Formula  Symmetry  Method  Remark  ΔH_f [eV/atom]
ScCdSe₂  No. 123  hybrid DFT (HSE06)  doubtful: it includes the strain energy of another functional's geometry  -1.13
Ag₂B  No. 194  DFT (r2SCAN)  -  0.80